Calculated properties

According to PET-MAD-S 1.6 (machine-learned potential), Ti3Ta2NbGeSi2 (space group Amm2) has a volume per atom of 15.9 Å³ per atom.
According to DFT-r2SCAN, SrCa2Pd2 (space group P4/mbm) has a volume per atom of 26.7 Å³ per atom.